{"compound": "α-cristobalite SiO2(101) surface with 4.9 single silanol groups per nm²", "system": "C atom (in C10H10ClHf; bonded to H, 2 C and Hf; one of 10 alike) of the adsorbed product of the step O-H* + HfCp2Cl2 → O-Hf(C5H5)2Cl* + HCl, coverage = 0.61/nm2", "method": "r2SCAN ΔSCF on r2SCAN+rVV10 geometries", "remark": "not checked against measurements; the product may have lower forms", "core-level C 1s binding-energy shift (relative to C bonded to H, 2 C and Hf in gaseous HfCp2Cl2) [eV]": 0.03}
{"compound": "adsorbate-free Ir(111)", "system": "C atom (bonded to 3 H and C; one of 3 alike) of intact adsorbed tBuNH2, coverage = 0.98/nm2", "method": "PBEsol ΔSCF on r2SCAN+rVV10 geometries", "remark": "not checked against measurements", "core-level C 1s binding-energy shift (relative to C bonded to 3 H and C in gaseous tBuNH2, after adding the adsorbate-free surface's work function) [eV]": -0.46}